Simulation summary

(0001) face of bare cobalt, ordered monolayer of the amine C10H6F17N (R-NH2 → RNH2*, R = 1H,1H,2H,2H-perfluorodecyl), Γ = 3.17 molecules nm⁻², 1/cell by optB88-vdW on rev-vdW-DF2 geometries (remark: not checked against measurements; uncertain by about 0.2 μB) → adsorption-induced change in the spin magnetic moment of the ferromagnetic slab -0.3 μB per molecule
(111) face of bare nickel, ordered monolayer of the carboxylic acid C12H25NO2 (R-COOH → RCOO* + ½ H2, R = 11-aminoundecyl), Γ = 5.5 molecules nm⁻², 2/cell by optB88-vdW on rev-vdW-DF2 geometries (remark: not checked against measurements; uncertain by about 0.2 μB) → adsorption-induced change in the spin magnetic moment of the ferromagnetic slab 0.1 μB per molecule